Computed values

| Crystal | Symmetry | Case | Method | Remark | Defect formation enthalpy ΔH_f [eV] |
|---|---|---|---|---|---|
| PdAl5 | I4/mcm | point defect Vac_Al^× (10-fold site), 48-atom cell, Al-rich growth conditions | AM05 | doubtful: it includes the strain energy of another functional's geometry | 0.88 |
| SrGe2 (strontium digermanide) | Pnma | point defect Vac_Ge^× (site 1 of 3), 24-atom cell, Ge-rich growth conditions | LDA | doubtful: it includes the strain energy of another functional's geometry | 1.49 |
| SnSi5C6 | Pmm2 | point defect Vac_Sn^×, supercell size: 48 atoms, reference: pure elements | SevenNet-l3i5 (machine-learned potential) | - | 3.36 |
| Y2ScAu2 | P4/mbm | point defect O_i^×, supercell size: 30 atoms, reference: pure elements | HSE06 | doubtful: it includes the strain energy of another functional's geometry | -6.11 |
| GaAl5As4Sb2 | P3m1 | neutral Sb-on-As antisite (site 3 of 4), 48-atom cell, from the pure elements | LDA | doubtful: it includes the strain energy of another functional's geometry | 0.64 |
| Sc2Rh5AlB2 | P4/mbm | point defect Vac_Rh^× (4-fold site), supercell size: 40 atoms, reference: pure elements | LAK | doubtful: it includes the strain energy of another functional's geometry | 2.53 |
| Ba7Bi3O2 | I4/mmm | point defect Vac_O^×, supercell size: 24 atoms, reference: pure elements | HSE06 | doubtful: it includes the strain energy of another functional's geometry | 6.21 |
| IrCo2Ni | I-4m2 | neutral Co vacancy (site 1 of 2), 32-atom cell, from the pure elements | PET-OMat-S (machine-learned potential) | - | 1.74 |
| Tl2O (dithallium oxide) | R-3m | point defect Cu_i^×, 24-atom cell, O-rich growth conditions | optB86b-vdW | doubtful: it includes the strain energy of another functional's geometry | 0.99 |
| SrCo2Ga5 | Immm | point defect Co_Ga^× (8-fold site), supercell size: 32 atoms, reference: pure elements | LDA | doubtful: it includes the strain energy of another functional's geometry | 1.53 |
| C14 Laves phase KNa2 | - | point defect Na_i^×, 36-atom cell, K-rich growth conditions | HSE06 | doubtful: it includes the strain energy of another functional's geometry | 0.60 |
| SrNiO3 (strontium nickelate) | Pm-3m | point defect Vac_Sr^×, supercell size: 40 atoms, reference: pure elements | HSE06 | doubtful: it includes the strain energy of another functional's geometry | 10.73 |
| ScVF6 | Fm-3m | neutral vanadium-on-Sc antisite, supercell size: 32 atoms, reference: pure elements | PBEsol | - | 4.48 |
| ScGeNbO6 | P42nm | point defect Ge_Nb^×, supercell size: 36 atoms, reference: pure elements | HSE06 | doubtful: it includes the strain energy of another functional's geometry | 6.73 |
| CaLa6Te8 | I4/mmm | point defect Ca_i^×, supercell size: 30 atoms, reference: pure elements | HSE06 | doubtful: it includes the strain energy of another functional's geometry | -1.17 |
| BaIrSbO6 | P312 | point defect Sb_i^×, supercell size: 27 atoms, reference: pure elements | MACE-MPA-0+D3(BJ) (machine-learned potential) | - | -1.65 |
| InSbGeTe4 | R3m | neutral Ge vacancy, 28-atom cell, from the pure elements | PET-OMat-S (machine-learned potential) | doubtful: it includes the strain energy of another functional's geometry | 0.62 |
| Hf4CN3 | P4/mmm | point defect Vac_C^×, supercell size: 32 atoms, reference: pure elements | HSE06 | doubtful: it includes the strain energy of another functional's geometry | 1.95 |
| Ge5Si2 | Imma | point defect Vac_Si^×, 28-atom cell, Si-rich growth conditions | r2SCAN+SOC | doubtful: a label or description may not fit the structure that was computed | 2.69 |
| Hg2TeBr3 | P21/c | neutral Li interstitial, 24-atom cell, from the pure elements | rVV10 | - | -1.51 |
| HgS (mercury(II) sulfide) | P42/mnm | point defect Vac_Hg^×, 32-atom cell, Hg-rich growth conditions | r2SCAN+D4 | doubtful: it includes the strain energy of another functional's geometry | 2.66 |
| NbMoNi2Al4 | P-4m2 | point defect Vac_Mo^×, supercell size: 32 atoms, reference: pure elements | vdW-DF-cx | doubtful: it includes the strain energy of another functional's geometry | 0.71 |
| TaMo3Se4Te4 | P1 | point defect Te_i^×, supercell size: 24 atoms, reference: pure elements | r2SCAN+rVV10 | doubtful: the cells may differ in a second way, such as a distortion that only some of them made, so their differences needn't come from the stated change | 2.50 |
| InGaSSe | R3m | neutral In vacancy (next to 1 Ga and 3 S), 32-atom cell, from the pure elements | r2SCAN+D3(BJ)-ATM | doubtful: it includes the strain energy of another functional's geometry | 3.75 |
| Ag3Al5 | P2/m | point defect Vac_Ag^× (next to 6 Ag and 6 Al), 32-atom cell, Ag-rich growth conditions | r2SCAN+rVV10 | - | 0.72 |
| ZrCu4Al8 | Immm | point defect Vac_Al^× (14-fold site), supercell size: 26 atoms, reference: pure elements | BEEF-vdW | doubtful: it includes the strain energy of another functional's geometry | 0.58 |
| Ti3Co2Al3 | P-62m | point defect Ti_Co^×, supercell size: 24 atoms, reference: pure elements | vdW-DF2 | doubtful: it includes the strain energy of another functional's geometry | 2.69 |
| BaMgCu | P4/nmm | neutral Mg vacancy, 24-atom cell, from the pure elements | PET-OMat-S (machine-learned potential) | doubtful: it relaxed to a cell whose proportions differ from the given one's by over 8% | 1.11 |
| FeCo3B4 | Pm | point defect Vac_Fe^×, supercell size: 32 atoms, reference: pure elements | r²SCAN | - | 1.38 |
| La3CrAlS7 | P63 | neutral S interstitial, 24-atom cell, from the pure elements | MACE-MPA-0 (machine-learned potential) | - | 1.07 |
| Ge4S2SeTe | R3m | point defect Ge_S^× (site 1 of 2), supercell size: 32 atoms, reference: pure elements | HSE06 | doubtful: it includes the strain energy of another functional's geometry | 1.87 |
| In7AlP8 | Fmm2 | point defect Li_i^×, supercell size: 32 atoms, reference: pure elements | HSE06 | doubtful: it includes the strain energy of another functional's geometry | 0.55 |